{"compound": "WReO6", "space_group": "P4/mbm, tetragonal", "method": "DFT-PBEsol", "V/N [Å3/atom]": 13.5}
{"compound": "Ga6P5As", "space_group": "P3m1, trigonal", "method": "DFT-PBEsol", "V/N [Å3/atom]": 20.5}
{"compound": "ordered CoGe0.25Si0.75", "space_group": "R3, rhombohedral", "method": "GFN1-xTB (tight binding)", "V/N [Å3/atom]": 11.6}
{"compound": "wurtzite SiGe", "space_group": "P63mc", "method": "MACE-MPA-0 (machine-learned potential)", "V/N [Å3/atom]": 21.9}
{"compound": "AlB2N3", "space_group": "Fmm2, orthorhombic", "method": "DFT (LDA)", "V/N [Å3/atom]": 10.1}
{"compound": "CdSnO3", "space_group": "C2/m, monoclinic", "system": "-2% biaxial strain in the (001) plane", "method": "DFT (LDA)", "V/N [Å3/atom]": 13.4}
{"compound": "GeSi4C5", "space_group": "Cm", "method": "DFT-PBEsol", "V/N [Å3/atom]": 10.8}
{"compound": "ordered Mg3Sb1.5As0.5", "space_group": "R-3m, rhombohedral", "system": "at 2 GPa", "method": "DFT-PBEsol", "V/N [Å3/atom]": 26.2}
{"compound": "ordered WGe0.5Si1.5", "space_group": "Cmmm, orthorhombic", "system": "-3% uniaxial strain along [100]", "method": "SevenNet-0 (machine-learned potential)", "V/N [Å3/atom]": 14.0}
{"compound": "ZrSi4CGe4", "space_group": "R3m, rhombohedral", "method": "DFT-PBEsol", "V/N [Å3/atom]": 19.8}
{"compound": "RuNbN2", "space_group": "P3m1, trigonal", "system": "at 6 GPa", "method": "PET-MAD-S 1.6 (machine-learned potential)", "V/N [Å3/atom]": 12.2}
{"compound": "HfSi3CGe3", "space_group": "Pmm2, orthorhombic", "system": "-3% biaxial strain in the (100) plane", "method": "PET-MAD-S 1.6 (machine-learned potential)", "V/N [Å3/atom]": 18.9}